DFT results

| Compound | Case | Theory | Remark | log10(net TOF / s⁻¹) at 150 °C, without competing reactions | log10(net TOF / s⁻¹) at 250 °C, without competing reactions | log10(net TOF / s⁻¹) at 350 °C, without competing reactions |
|---|---|---|---|---|---|---|
| Co(0001) (clean surface) | reaction Ru(tmm)(CO)3 → C7H5O3Ru* + H* (by C-H scission; Ru(tmm)(CO)3 = tricarbonyl(trimethylenemethane)ruthenium) at a full inhibitor layer of butylphosphonic acid (bound by BuPO3H2 → PC4H10O3* + ½ H2; 5.4 per nm²), less one molecule per cell,, 1.47 nm² supercell, gas pressure 10 Pa | transition-state theory on optB88-vdW//r2SCAN+rVV10 | not checked against measurements; an unconfirmed saddle; assumes that the H is carried off; the inhibitors move aside, over an unknown barrier; the top may be a constrained point on the way into the layer; with estimated vibrations | -20.6 | -17.0 | -14.6 |
| methylated amorphous SiO2 (a model of SiOCH), with 2.8 Si-CH3 and 1.4 OH per nm² | reaction O-[C3H9Si]* + Co(iPr-amd)2 → O-Co(iPr-amd)* + [C3H9Si]iPr-amd (Co(iPr-amd)2 = bis(N,N'-diisopropylacetamidinato)cobalt) at a full inhibitor layer of (dimethylamino)trimethylsilane (bound by SiMe3(NMe2) + H* → SiC3H9* + C2H7N; 0.7 per nm²), 1.45 nm² cell, gas at 10 Pa | transition-state theory on HSE06-D3(BJ)//r2SCAN+rVV10 | not checked against measurements; one patch of a glass that a learned potential made; the slab may have a lower form; with estimated vibrations | -23.8 | -20.1 | -17.6 |